First-principles data

crystal; case; method; remark; shortest bond from adsorbate Cl to surface Al [Å]; largest change in Si-Cl bond length on adsorption [Å]; largest change in Si-Si bond length on adsorption [Å]
Si2Cl6 on clean AlN(10-10); intact molecule, surface coverage 1.08 nm^-2; r²SCAN+rVV10; at best metastable, as a reacted form is lower in r2SCAN+rVV10; 2.47; 0.061; 0.024